Calculated properties

Sn5InGe6Si4 [#1] (pair in the close arrangement) was studied in CHGNet 0.3.0 (machine-learned potential) (remark: doubtful: it relaxed to a cell whose proportions differ from the given one's by over 8%), where its defect–defect interaction energy (negative if attractive) equals 0.135 eV.
Li2H2Zn2C2SeO7 [#8] (pair in the close arrangement) was studied in DFT (PBEsol), where its defect–defect interaction energy (negative if attractive) equals 0.015 eV.